First-principles data

Formula, System, Method, Remark, Isotropic average Tr(A)/3 of the ⁶⁹Ga hyperfine tensor [MHz], Smallest-magnitude principal component of the ⁶⁹Ga HFC tensor [MHz], Gallium-69 principal hyperfine parameter A of intermediate magnitude [MHz], Principal ⁶⁹Ga hyperfine coupling constant of largest magnitude [MHz]
amorphous oxide of Ga and Zn in the atomic ratio 2:1, "Ga atom (neighbours O at 1.82, 1.84 and 1.93 Å; H at 1.60 Å; nearest metal Ga at 2.71 Å; 1.6 Å from the defect) at an O vacancy holding one H (charge 0; as H on metal; the missing O was bonded to 3 Ga; nearest metals Ga at 1.6 Å, Ga at 2.1 Å, Ga at 2.1 Å, Zn at 3.4 Å and Ga at 3.5 Å)", HSE06 on r2SCAN geometries, not checked against measurements; a learned potential made the glass; this method's Ga and In couplings were 30 to 70% too small in two measured radicals; the isotropic part lacks core polarization; this form is never the stable one in HSE06, 740, 712, 714, 795
a-InGaZnO4 (cooling rate 270 K/ps), "Ga atom (neighbours O at 1.87, 1.92, 1.98, 1.99 and 2.06 Å; nearest metal In at 3.00 Å; 4.92 Å from the defect) at an O vacancy (charge +1; the missing O was bonded to 1 In, 1 Ga and 2 Zn; nearest metals Ga at 1.8 Å, In at 2.1 Å, Zn at 2.3 Å, Zn at 2.5 Å and In at 3.6 Å)", LAK on r2SCAN geometries, not checked against measurements; a learned potential made the glass; the isotropic part lacks core polarization; this form is never the stable one in HSE06, 74.4, 71.4, 71.5, 80.3
amorphous In-Ga-Zn-O (In:Ga:Zn = 4:1:1), "Ga atom (neighbours O at 1.80, 1.86 and 1.87 Å; nearest metal Zn at 3.00 Å; 2.33 Å from the defect) with the most spin in its sphere at an O vacancy holding one H (charge 0; as H on metal; the missing O was bonded to 2 In, 1 Ga and 1 Zn; nearest metals Zn at 2.0 Å, In at 2.3 Å, In at 2.3 Å, Ga at 2.3 Å and Ga at 3.3 Å)", HSE06 on r2SCAN geometries, not checked against measurements; a learned potential made the glass; it may ionize in a larger cell; this method's Ga and In couplings were 30 to 70% too small in two measured radicals; the isotropic part lacks core polarization; this form is never the stable one in HSE06, 1002, 952, 956, 1096
amorphous In-Ga-Zn-O (In:Ga:Zn = 1:4:1), "Ga atom (neighbours O at 1.86, 1.89, 1.90 and 1.95 Å; nearest metal Ga at 2.90 Å; 2.39 Å from the defect) at an O vacancy holding one H (charge 0; as H on metal; the missing O was bonded to 1 In and 3 Ga; nearest metals Ga at 1.8 Å, Ga at 2.0 Å, Ga at 2.4 Å, In at 2.5 Å and Ga at 3.3 Å)", HSE06 on r2SCAN geometries, not checked against measurements; a learned potential made the glass; this method's Ga and In couplings were 30 to 70% too small in two measured radicals; the isotropic part lacks core polarization; this form is never the stable one in HSE06, 323, 295, 300, 375
amorphous In-Ga oxide (In:Ga = 1:2), "Ga atom (neighbours O at 1.82, 1.82 and 1.88 Å; nearest metal In at 3.01 Å; 1.71 Å from the defect) with the most spin in its sphere at an O vacancy (charge +1; the missing O was bonded to 2 In and 2 Ga; nearest metals Ga at 1.7 Å, In at 2.0 Å, In at 2.4 Å, Ga at 2.5 Å and Ga at 3.4 Å)", HSE06 on r2SCAN geometries, not checked against measurements; a learned potential made the glass; this method's Ga and In couplings were 30 to 70% too small in two measured radicals; the isotropic part lacks core polarization; this form is never the stable one in HSE06, 1064, 999, 1001, 1192
amorphous oxide of Ga and Zn in the atomic ratio 5:1, "Ga atom (neighbours O at 1.84, 1.84, 1.86 and 1.92 Å; nearest metal Ga at 3.03 Å; 3.19 Å from the defect) at an O vacancy (charge +1; the missing O was bonded to 2 Ga and 1 Zn; nearest metals Ga at 1.8 Å, Ga at 2.1 Å, Zn at 2.4 Å, Ga at 2.8 Å and Ga at 3.2 Å)", r2SCAN, not checked against measurements; a learned potential made the glass; this method's Ga and In couplings were 30 to 70% too small in two measured radicals; the isotropic part lacks core polarization; this form is never the stable one in HSE06, 94.8, 94.0, 94.8, 95.5
amorphous oxide of Ga and Zn in the atomic ratio 1:1, "Ga atom (neighbours O at 1.79, 1.85 and 1.87 Å; nearest metal Ga at 2.60 Å; 1.61 Å from the defect) with the most spin in its sphere at an O vacancy (charge +1; the missing O was bonded to 3 Ga; nearest metals Ga at 1.6 Å, Ga at 1.9 Å, Ga at 2.7 Å, Zn at 3.2 Å and Zn at 3.2 Å)", HSE06 on r2SCAN geometries, not checked against measurements; a learned potential made the glass; this method's Ga and In couplings were 30 to 70% too small in two measured radicals; the isotropic part lacks core polarization; this form is never the stable one in HSE06, 997, 925, 929, 1137
amorphous oxide of In and Ga in the atomic ratio 1:5, "Ga atom (neighbours O at 1.81, 1.82 and 1.87 Å; nearest metal Ga at 2.74 Å; 1.84 Å from the defect) at an O vacancy (charge +1; the missing O was bonded to 3 Ga; nearest metals Ga at 1.8 Å, Ga at 2.2 Å, Ga at 2.4 Å, Ga at 3.4 Å and Ga at 3.5 Å)", HSE06 on r2SCAN geometries, not checked against measurements; a learned potential made the glass; this method's Ga and In couplings were 30 to 70% too small in two measured radicals; the isotropic part lacks core polarization; this form is never the stable one in HSE06, 699, 642, 645, 810
amorphous In-Ga-Zn-O (In:Ga:Zn = 1:2:1), "Ga atom (neighbours O at 1.87, 1.90, 1.92, 2.01 and 2.02 Å; nearest metal Ga at 2.88 Å; 5.08 Å from the defect) at an O vacancy (charge +1; the missing O was bonded to 1 In, 2 Ga and 1 Zn; nearest metals Ga at 1.8 Å, In at 2.4 Å, Ga at 2.4 Å, Zn at 2.4 Å and Ga at 3.5 Å)", LAK on r2SCAN geometries, not checked against measurements; a learned potential made the glass; the isotropic part lacks core polarization; this form is never the stable one in HSE06, 48.4, 46.4, 46.6, 52.3
amorphous oxide of Ga and Zn in the atomic ratio 1:5, "Ga atom (neighbours O at 1.82, 1.84, 1.88 and 1.93 Å; nearest metal Zn at 3.03 Å; 4.77 Å from the defect) at an O vacancy (charge +1; the missing O was bonded to 2 Ga and 1 Zn; nearest metals Ga at 1.8 Å, Ga at 2.0 Å, Zn at 2.6 Å, Zn at 3.0 Å and Zn at 3.4 Å)", r2SCAN, not checked against measurements; a learned potential made the glass; this method's Ga and In couplings were 30 to 70% too small in two measured radicals; the isotropic part lacks core polarization; this form is never the stable one in HSE06, 57.9, 54.4, 54.6, 64.7
amorphous In-Ga-Zn-O (In:Ga:Zn = 1:1:2), "Ga atom (neighbours O at 1.83, 1.85 and 1.88 Å; nearest metal Ga at 2.97 Å; 1.94 Å from the defect) with the most spin in its sphere at an O vacancy (charge +1; the missing O was bonded to 1 Ga and 2 Zn; nearest metals Ga at 1.9 Å, Zn at 2.1 Å, Zn at 2.5 Å, Zn at 3.2 Å and Ga at 3.3 Å)", r2SCAN, not checked against measurements; a learned potential made the glass; this method's Ga and In couplings were 30 to 70% too small in two measured radicals; the isotropic part lacks core polarization; this form is never the stable one in HSE06, 1884, 1816, 1817, 2020
a-Ga2O3, "Ga atom (neighbours O at 1.88, 1.89, 1.90, 2.01 and 2.09 Å; nearest metal Ga at 2.80 Å; 4.26 Å from the defect) at an O vacancy (charge +1; the missing O was bonded to 2 Ga; nearest metals Ga at 1.8 Å, Ga at 1.9 Å, Ga at 2.6 Å, Ga at 3.6 Å and Ga at 3.6 Å)", LAK on r2SCAN geometries, not checked against measurements; a learned potential made the glass; the structure isn't a minimum in HSE06; the isotropic part lacks core polarization; this form is never the stable one in HSE06, 24.9, 23.2, 23.4, 28.0
amorphous oxide of Ga and Zn in the atomic ratio 1:2, "Ga atom (neighbours O at 1.80, 1.87, 1.88 and 1.88 Å; nearest metal Zn at 2.99 Å; 4.92 Å from the defect) at an O vacancy (charge +1; the missing O was bonded to 3 Ga; nearest metals Ga at 1.6 Å, Ga at 1.9 Å, Ga at 2.4 Å, Zn at 3.5 Å and Zn at 3.7 Å)", HSE06 on r2SCAN geometries, not checked against measurements; a learned potential made the glass; this method's Ga and In couplings were 30 to 70% too small in two measured radicals; the isotropic part lacks core polarization; this form is never the stable one in HSE06, 31.6, 28.8, 28.9, 37.1
amorphous In-Ga-Zn oxide (In:Ga:Zn = 1:3:2), "Ga atom (neighbours O at 1.84, 1.85 and 1.87 Å; nearest metal Ga at 2.59 Å; 1.94 Å from the defect) with the most spin in its sphere at an O vacancy holding one H (charge 0; as H on metal; the missing O was bonded to 2 Ga and 1 Zn; nearest metals Ga at 1.6 Å, Ga at 1.9 Å, Zn at 2.2 Å, Ga at 3.2 Å and Ga at 3.3 Å)", r2SCAN, not checked against measurements; a learned potential made the glass; this method's Ga and In couplings were 30 to 70% too small in two measured radicals; the isotropic part lacks core polarization; this form is never the stable one in HSE06, 2181, 2106, 2108, 2327
amorphous In-Ga-Zn-O (In:Ga:Zn = 3:1:2), "Ga atom (neighbours O at 1.85, 1.87 and 1.89 Å; nearest metal Zn at 2.89 Å; 1.78 Å from the defect) with the most spin in its sphere at an O vacancy holding one H (charge 0; as H on metal; the missing O was bonded to 3 In and 1 Ga; nearest metals Zn at 1.7 Å, Ga at 1.8 Å, In at 2.5 Å, Zn at 2.9 Å and Zn at 3.5 Å)", HSE06 on r2SCAN geometries, not checked against measurements; a learned potential made the glass; this method's Ga and In couplings were 30 to 70% too small in two measured radicals; the isotropic part lacks core polarization; this form is never the stable one in HSE06, 1611, 1545, 1546, 1742
amorphous In-Ga-Zn-O (In:Ga:Zn = 1:1:4), "Ga atom (neighbours O at 1.82, 1.86 and 1.90 Å; nearest metal In at 3.02 Å; 1.74 Å from the defect) with the most spin in its sphere at an O vacancy (charge +1; the missing O was bonded to 1 In, 1 Ga and 1 Zn; nearest metals Ga at 1.7 Å, In at 2.1 Å, Zn at 2.4 Å, In at 3.5 Å and In at 3.5 Å)", r2SCAN, not checked against measurements; a learned potential made the glass; it may ionize in a larger cell; this method's Ga and In couplings were 30 to 70% too small in two measured radicals; the isotropic part lacks core polarization; this form is never the stable one in HSE06, 1690, 1633, 1640, 1797